Compound & Symmetry & Method & Result \\
\hline
TlKHgTe & F-43m & PET-OMat-S (machine-learned potential) & average volume per atom 35.3 Å^3/atom \\
VW & Pm-3m & HSE & density of states within about 0.2 eV of the Fermi energy 0.711 states/eV per atom; average electron speed at the Fermi level 6.672 10⁵ m/s; energy relative to the Cmmm phase -15.36 meV per atom \\
HfCuGeSi & P4/nmm & HSEsol & lowest zone-center optical phonon frequency (negative if imaginary) 104.5 cm⁻¹ \\
Ga$_{3}$AlP$_{4}$ & P-4m2 & r²SCAN & density 3.675 g/cc; average nearest-neighbor distance 2.363 Å; lattice constant a 3.861 Å; c-axis length 10.91 Å; average P-site bond length (4 nearest neighbors) 2.364 Å \\